Simulation summary

When L12 ZrRh3 is calculated with r2SCAN, the colour CIELAB (L*) is 77, the colour CIELAB (a*) is 12, the colour CIELAB (b*) is -4 and the colour CIELAB (C*) is 13. When ScHf3Ga12 (P4mm) is calculated with r2SCAN, the colour CIELAB (L*) is 83, the colour CIELAB (a*) is 0.00, the colour CIELAB (b*) is 0.00 and the colour CIELAB (C*) is 0.00. When Hf4ZnIn2 (Cmmm) is calculated with r2SCAN, the colour CIELAB (L*) is 79, the colour CIELAB (a*) is -1, the colour CIELAB (b*) is -2 and the colour CIELAB (C*) is 2. We ran r2SCAN on Y3AgZn8 (R3m) and found that its colour CIELAB (L*) is 82, its colour CIELAB (a*) is 4, its colour CIELAB (b*) is 4 and its colour CIELAB (C*) is 5. When BaMg2Pd3 (P6/mmm) is calculated with r2SCAN, the colour CIELAB (L*) is 79, the colour CIELAB (a*) is 4, the colour CIELAB (b*) is 2 and the colour CIELAB (C*) is 4. We ran r2SCAN on YbCN3H3 (P6_3/m) and found that its colour CIELAB (L*) is 38, its colour CIELAB (a*) is 16, its colour CIELAB (b*) is 3 and its colour CIELAB (C*) is 16. We ran r2SCAN on Ca2NiAl4Si2 (I4/mmm) and found that its colour CIELAB (L*) is 76, its colour CIELAB (a*) is -2, its colour CIELAB (b*) is -2 and its colour CIELAB (C*) is 3. When La3Cu4Si4 (Immm) is calculated with r2SCAN, the colour CIELAB (L*) is 73, the colour CIELAB (a*) is -1, the colour CIELAB (b*) is 2 and the colour CIELAB (C*) is 2. When Sr3YB24 (Pmmm) is calculated with r2SCAN, the colour CIELAB (L*) is 56, the colour CIELAB (a*) is -2, the colour CIELAB (b*) is -8 and the colour CIELAB (C*) is 9. When LaY2ZrN4 (P2/m) is calculated with r2SCAN, the colour CIELAB (L*) is 49, the colour CIELAB (a*) is -6, the colour CIELAB (b*) is -10 and the colour CIELAB (C*) is 11. We ran r2SCAN on Ba2Pd2Zn3 (C2/m) and found that its colour CIELAB (L*) is 78, its colour CIELAB (a*) is 1, its colour CIELAB (b*) is 9 and its colour CIELAB (C*) is 9. When Cu3GaSe4 (I-42m) is calculated with r2SCAN, the colour CIELAB (L*) is 33, the colour CIELAB (a*) is 5, the colour CIELAB (b*) is -23 and the colour CIELAB (C*) is 23. We ran r2SCAN on Au4GaBi (C2/m) and found that its colour CIELAB (L*) is 85, its colour CIELAB (a*) is 1, its colour CIELAB (b*) is 1 and its colour CIELAB (C*) is 2. When TiNbMnRu (P4mm) is calculated with r2SCAN, the colour CIELAB (L*) is 82, the colour CIELAB (a*) is -2, the colour CIELAB (b*) is 1 and the colour CIELAB (C*) is 2. We ran r2SCAN on Ca2Ni4ZnP3 (P-4m2) and found that its colour CIELAB (L*) is 78, its colour CIELAB (a*) is -2, its colour CIELAB (b*) is 11 and its colour CIELAB (C*) is 11. We ran r2SCAN on Mg6InBi (P4/mmm) and found that its colour CIELAB (L*) is 90, its colour CIELAB (a*) is -2, its colour CIELAB (b*) is -1 and its colour CIELAB (C*) is 2. When CaZnIn3 (I4mm) is calculated with r2SCAN, the colour CIELAB (L*) is 83, the colour CIELAB (a*) is 1, the colour CIELAB (b*) is -7 and the colour CIELAB (C*) is 7. When CrNi6Cu (P4/mmm) is calculated with r2SCAN, the colour CIELAB (L*) is 87, the colour CIELAB (a*) is 0.00, the colour CIELAB (b*) is 3 and the colour CIELAB (C*) is 3. When Y3RhIn5 (P-62m) is calculated with r2SCAN, the colour CIELAB (L*) is 76, the colour CIELAB (a*) is 4, the colour CIELAB (b*) is -1 and the colour CIELAB (C*) is 4. When Sr2IrPdGa4 (Amm2) is calculated with r2SCAN, the colour CIELAB (L*) is 79, the colour CIELAB (a*) is 3, the colour CIELAB (b*) is 18 and the colour CIELAB (C*) is 18. We ran r2SCAN on Ba2MgPd3As4 (P-4m2) and found that its colour CIELAB (L*) is 59, its colour CIELAB (a*) is 14, its colour CIELAB (b*) is -3 and its colour CIELAB (C*) is 15. We ran r2SCAN on SrCaGa2Sn2 (P6_3/mmc) and found that its colour CIELAB (L*) is 77, its colour CIELAB (a*) is 1, its colour CIELAB (b*) is -1 and its colour CIELAB (C*) is 1. We ran r2SCAN on ScMoB3 (Cmcm) and found that its colour CIELAB (L*) is 77, its colour CIELAB (a*) is 0.00, its colour CIELAB (b*) is 6 and its colour CIELAB (C*) is 6. When Ga5Al4 (I4/mmm) is calculated with r2SCAN, the colour CIELAB (L*) is 97, the colour CIELAB (a*) is 0.00, the colour CIELAB (b*) is 0.00 and the colour CIELAB (C*) is 0.00. We ran r2SCAN on La2MgNi2 (Cmmm) and found that its colour CIELAB (L*) is 80, its colour CIELAB (a*) is 0.00, its colour CIELAB (b*) is 2 and its colour CIELAB (C*) is 2. When NdRh3Si2 (Imma) is calculated with r2SCAN, the colour CIELAB (L*) is 79, the colour CIELAB (a*) is -2, the colour CIELAB (b*) is 9 and the colour CIELAB (C*) is 9. We ran r2SCAN on MgIn6Ga (P4/mmm) and found that its colour CIELAB (L*) is 96, its colour CIELAB (a*) is 0.00, its colour CIELAB (b*) is 0.00 and its colour CIELAB (C*) is 0.00. We ran r2SCAN on Fe5Zn4 (I4/mmm) and found that its colour CIELAB (L*) is 80, its colour CIELAB (a*) is 3, its colour CIELAB (b*) is 5 and its colour CIELAB (C*) is 6. When Sc3Mg2Pd4 (P-3m1) is calculated with r2SCAN, the colour CIELAB (L*) is 73, the colour CIELAB (a*) is 5, the colour CIELAB (b*) is 5 and the colour CIELAB (C*) is 6. When V2Fe2Au (P4/mbm) is calculated with r2SCAN, the colour CIELAB (L*) is 80, the colour CIELAB (a*) is -1, the colour CIELAB (b*) is 1 and the colour CIELAB (C*) is 1. We ran r2SCAN on Zr2IrGa2 (P4/mbm) and found that its colour CIELAB (L*) is 74, its colour CIELAB (a*) is 0.00, its colour CIELAB (b*) is -3 and its colour CIELAB (C*) is 3. When Zr4C2As (Cmcm) is calculated with r2SCAN, the colour CIELAB (L*) is 70, the colour CIELAB (a*) is 2, the colour CIELAB (b*) is 1 and the colour CIELAB (C*) is 2.